Computed values

According to r2SCAN ΔSCF on r2SCAN+rVV10 geometries, a Mo atom (in F5Mo; bonded to 5 F, and to Ru of the surface) of the adsorbed product of the step MoF6 → MoF5* + F* on pristine ruthenium (0001) substrate (coverage 0.99 per nm²) (remark: not checked against measurements; the product may have lower forms; less sure for a transition metal in a compound) has a ΔE$_B$(Mo 3d5/2) relative to Mo bound to 6 F in MoF$_6$(g), with the adsorbate-free work function φ added to the Fermi-referenced E$_B$ of -8.62 eV, an initial-state Mo 3d5/2 binding energy shift (vs. Mo bound to 6 F in gaseous MoF$_6$, work function of the adsorbate-free surface added) of -4.19 eV and a final-state (FS) term of the Mo 3d5/2 CLS (ref. Mo bound to 6 F in MoF$_6$ gas, adsorbate-free surface WF added) of -4.43 eV.

At the HSE06 ΔSCF on r2SCAN+rVV10 geometries level, a Mo atom (in C10H24MoN3; bonded to 3 N, and to N of the surface) of the adsorbed product of the step N-H* + Mo(NtBu)2(NMe2)2 → N-Mo(NtBu)2(NMe2)* + HNMe2 on NH$_2$- and NH-covered beta-phase Si$_3$N$_4$(0001) (6.0 and 6.0 per nm², respectively) (coverage 0.67 per nm²) (remark: not checked against measurements; the product may have lower forms; less sure for a transition metal in a compound) shows a core-level Mo 3d5/2 binding-energy shift (relative to Mo bonded to 4 N in gaseous Mo(NtBu)2(NMe2)2) of -0.74 eV.